Simulation summary

ZnLi$_8$ in #139 by PET-OMat-S (machine-learned potential) → bulk elastic modulus 17 GPa
Sn4PbTe5 in I4/m by PET-OMAD-S (machine-learned potential) → bulk elastic modulus 45 GPa
Zn$_3$Ni$_2$Ta in #123 by DFT (PBEsol) → bulk elastic modulus 167 GPa
WTiO$_5$ in #26 by PET-OMAD-S (machine-learned potential) → bulk elastic modulus 44 GPa
MoC in #216 by r2SCAN meta-GGA → bulk elastic modulus 250 GPa
Be$_2$Si$_2$P$_3$As in #1, P1-type order, 58% pairs of dissimilar atoms by PET-OMat-S+D3(BJ) (machine-learned potential) → bulk elastic modulus 93 GPa
NiSr$_3$O in #221 by DFT (PBEsol) → bulk elastic modulus 45 GPa
In$_3$Co$_2$ in #164 by PET-OMat-S (machine-learned potential) → bulk elastic modulus 97 GPa
GeSi3 in P-4m2, on the lattice of SnSi3 by DFT (PBEsol) → bulk elastic modulus 49 GPa
Bi$_3$CdMg$_3$Cs in #25 by MACE-MPA-0 (machine-learned potential) → bulk elastic modulus 20 GPa
Sc2NbMo3 in R-3m by PET-MAD-S 1.6 (machine-learned potential) → bulk elastic modulus 142 GPa
Ag4InGa5 in Cm by PET-OMat-S (machine-learned potential) → bulk elastic modulus 57 GPa
RuLiC$_2$O$_6$ in #148 by HSE06 hybrid DFT → bulk elastic modulus 83 GPa
MnK$_2$Se$_2$ in #72 by DFT (PBEsol) (remark: not the ground state) → bulk elastic modulus 23 GPa
La$_3$TeO$_3$ in #148 by SevenNet-l3i5 (machine-learned potential) → bulk elastic modulus 61 GPa
Pd5Ag2Se in I4mm, on the lattice of Pd5Ag2Te by r2SCAN meta-GGA → bulk elastic modulus 108 GPa
Ga$_3$Cu$_2$Fe in #123 by r2SCAN meta-GGA → bulk elastic modulus 145 GPa
Mg2Al2O5 in P63/mmc by MACE-MPA-0 (machine-learned potential) → bulk elastic modulus 167 GPa
Ca5S4Se in C2/m by PET-OMat-S (machine-learned potential) → bulk elastic modulus 52 GPa
Na$_5$PO$_4$Te in #129 by DFT (PBEsol) → bulk elastic modulus 34 GPa
Al$_2$Sc$_2$YN$_5$ in #160 by SevenNet-0 (machine-learned potential) → bulk elastic modulus 226 GPa
CoTi$_3$Zr$_3$SeS in #174 by HSE06 hybrid DFT → bulk elastic modulus 150 GPa
V2Al in I4/mmm by PET-OMat-S (machine-learned potential) → bulk elastic modulus 149 GPa
Au$_2$Li$_7$ in #162 by DFT (PBEsol) → bulk elastic modulus 30 GPa